At the hybrid DFT (HSE06) level, HgAl2Te3S [P1] shows a calculated smallest direct gap of 2.06 eV, a bandgap calculated with spin–orbit coupling (SOC) of 1.84 eV and a calculated minimum direct band gap with spin-orbit coupling of 1.84 eV.
At the DFT (r2SCAN) level, BaPtRhO6 [P312] shows a calculated smallest direct gap of 0.15 eV and a bandgap calculated with spin–orbit coupling (SOC) of 0.07 eV.
At the hybrid DFT (HSE06) level, KLi2VO4 [I-42m] shows a calculated smallest direct gap of 5.51 eV and a bandgap calculated with spin–orbit coupling (SOC) of 5.49 eV.
At the hybrid DFT (HSE06) level, Cu2ZrSe2S [C2/m] shows a calculated smallest direct gap of 1.44 eV and a bandgap calculated with spin–orbit coupling (SOC) of 1.16 eV.
At the hybrid DFT (HSE06) level, lead uranate (PbUO4) [C2/c] shows a calculated smallest direct gap of 3.68 eV, a bandgap calculated with spin–orbit coupling (SOC) of 3.31 eV and a calculated minimum direct band gap with spin-orbit coupling of 3.33 eV.
At the hybrid DFT (HSE06) level, Ba2IrNbO6 [Fm-3m] shows a calculated smallest direct gap of 2.96 eV, a bandgap calculated with spin–orbit coupling (SOC) of 2.75 eV and a calculated minimum direct band gap with spin-orbit coupling of 2.81 eV.
At the hybrid DFT (HSE06) level, samarium orthovanadate (SmVO4) [I4_1/a] (remark: 4f levels left out) shows a calculated smallest direct gap of 4.55 eV.
According to hybrid DFT (HSE06), C16H16N2O3 [P-1] has a calculated smallest direct gap of 3.39 eV and a bandgap calculated with spin–orbit coupling (SOC) of 3.38 eV.